First-principles data

PBEsol run on tetragonal InFe2MoN (space group P4/mmm, tetragonal) finished: bulk modulus = 221 GPa
MACE-MPA-0 (machine-learned potential) run on Y3Sc2GaN6 (space group C2/m) finished: bulk modulus = 171 GPa
MACE-MPA-0 (machine-learned potential) run on cubic NiMoNbTa (space group F-43m, cubic) finished: bulk modulus = 217 GPa
PET-MAD-S 1.6 (machine-learned potential) run on trigonal BiCdRbF6 (space group P312, trigonal) finished: bulk modulus = 25 GPa
PBEsol run on InAl4Sb4As (space group Cm) finished: bulk modulus = 54 GPa
r2SCAN run on Ti3RuPt2Fe3Al3 (space group Imm2) (remark: doubtful) finished: bulk modulus = 182 GPa
MACE-MPA-0 (machine-learned potential) run on trigonal NaKAsH (space group P3m1, trigonal) finished: bulk modulus = 19 GPa
PBEsol run on tetragonal Ga2SiTe (space group I-42d, tetragonal) finished: bulk modulus = 57 GPa
PET-OMAD-S (machine-learned potential) run on orthorhombic HZO (HfZrO4) (space group Pmn21, orthorhombic) finished: bulk modulus = 236 GPa
PET-OMat-S (machine-learned potential) run on orthorhombic In3Mo2Sb (space group Fmm2, orthorhombic) finished: bulk modulus = 81 GPa
PBEsol run on Li2SnSTe2 (space group P3m1) finished: bulk modulus = 33 GPa
PBEsol run on orthorhombic CuIrRuNb (space group Pmmm, orthorhombic) finished: bulk modulus = 271 GPa
r2SCAN run on Ba2Au3Pb (space group Pmm2) finished: bulk modulus = 43 GPa
PBEsol run on BeB2C2 (space group Pnnm) finished: bulk modulus = 170 GPa
PET-OMat-S (machine-learned potential) run on orthorhombic MoNbSi2 (space group Imm2, orthorhombic) finished: bulk modulus = 175 GPa
PBEsol run on rhombohedral ZnMg4S3Se2 (space group R3m, rhombohedral) finished: bulk modulus = 56 GPa
PBEsol run on rhombohedral Al8Ta3Y (space group R3m, rhombohedral) finished: bulk modulus = 127 GPa
PET-OMAD-S (machine-learned potential) run on MgZnGe (space group F-43m) finished: bulk modulus = 56 GPa
Stillinger-Weber (force field) run on Cd4SSeTe2 (space group Amm2) finished: bulk modulus = 48 GPa
PBEsol run on tetragonal Al4CuRu3 (space group P4/mmm, tetragonal) finished: bulk modulus = 195 GPa
PBEsol run on tetragonal Au8TiZr (space group P4/m, tetragonal) finished: bulk modulus = 175 GPa
PBEsol run on cubic AlFeRuHf (space group F-43m, cubic) finished: bulk modulus = 195 GPa
PBEsol run on cubic RuV2Ti (space group F-43m, cubic) finished: bulk modulus = 214 GPa
PBEsol run on monoclinic Cd2Ge2AsP3 (space group C2, monoclinic) finished: bulk modulus = 70 GPa